We ran DFT (PBEsol) on the band of the Si-O stretch of OH bonded to Si (mixed with the bend of OH bonded to Si; motion of the slab's own bonds; 6 modes per cell) at the reacting site before the step Ru(chd)(CO)3 → Ru(chd)(CO)2* + CO (chd = 1,3-cyclohexadiene) on low-cristobalite SiO2(101) (single-silanol coverage: 4.9 nm⁻²) (1.6 nm² cell) and found that its avg. bond length (stretching bonds) is 1.641 Å.